DFT results

## BiCu$_2$LaO$_2$Te$_2$ (space group P4mm)
HSE06 results
calculated smallest direct gap: 0.758 eV